First-principles data

Within RPBE, a regular Al–O bond near the Al2O3/As-terminated In0.5Ga0.5As(001) interface (1.0 Å into the amorphous Al2O3 from interface 1, the upper As-terminated (001) face of In0.5Ga0.5As against Al2O3, total charge 0, reaction: Al-O + HCl → Al-Cl + H-O) (remark: one path at one site in one model; the bonds that change differ from those named; an end point may not be fully relaxed; not checked against measurements) is found to have a ΔEFS vs. neutral site + HCl(g) of 0.88 eV.
an O vacancy near the interface of SiO2 on Si-strained Si0.75Ge0.25(001) (5.7 Å into the amorphous SiO2 from interface 1, total charge 0, reaction: Si-Si + HCl → Si-Cl + H-Si) was studied in DFT (r2SCAN) (remark: one path at one site in one model; an end point may not be fully relaxed; may include a change elsewhere in the stack; not checked against measurements), where its ΔEFS vs. neutral site + HCl(g) equals -1.31 eV.